Calculated properties

ωB97M-V/SMD//B3LYP-D4 predicts that the cleavage of the Si–Si bond in the Si cluster model SiH₂(OH)-SiH₂SiH₃ by aqueous F⁻ (plus 3 explicit H2O, etchant conc. 1 M, proceeding associatively) (remark: this method missed its lab check) has a free energy of activation ΔG_act (25 °C, max. rise from reactants or any prior minimum) of 45.2 kJ/mol, a base-10 logarithm of the per-bond Eyring rate in s⁻¹ at 25 °C and an etchant concentration of 1 mol L⁻¹ of 4.9 and a log_10 of the per-bond second-order Eyring rate constant (M⁻¹ s⁻¹) at 25 °C in the dilute limit of 4.9. r2SCAN-D4/SMD//B3LYP-D4 predicts that the aqueous oxidation of the Ge-Si bond of Ge(SiH3)(OH)2-SiH3 (a cluster model of SiGe) by peracetic acid with HF (3 further explicit waters, etchant at 1 mol/L, its parts already together, an alternative to the lowest path found, multistep oxidation) (remark: this method missed its lab check; ωB97M-V's barriers for Ge and SiGe are far above those from measured etch rates) has a free energy of activation ΔG_act (25 °C, max. rise from reactants or any prior minimum) of 64.1 kJ/mol.